{"formula": "CoPt8", "sg": "I4/mmm, No. 139", "xc": "DFT (r2SCAN)", "magnetic moment per atom [μB per atom]": 0.48}
{"formula": "Ir2Ge3", "sg": "R-3c", "xc": "DFT (r2SCAN)", "density ρ [g/cm3]": 11.11, "energy above the convex hull of competing phases [meV/atom]": 79, "E_coh [eV/atom]": 5.42, "total DOS at the Fermi energy [per eV per atom]": 0.61}
{"formula": "lanthanum cobalt manganite (La2CoMnO6)", "sg": "C2/m, No. 12", "xc": "DFT (r2SCAN)", "density ρ [g/cm3]": 6.94, "energy above the convex hull of competing phases [meV/atom]": -22, "E_coh [eV/atom]": 6.11}
{"formula": "Ba2Ta3O9", "sg": "P-3m1, No. 164", "xc": "G0W0@r²SCAN", "quasiparticle band narrowing at the Fermi energy (G₀W₀ on top of r²SCAN) [%]": 0.00, "G0W0 occupied bandwidth (r2SCAN starting point) [eV]": 0.52, "quasiparticle residue Z_F at the Fermi surface in G₀W₀ starting from r2SCAN": 0.632}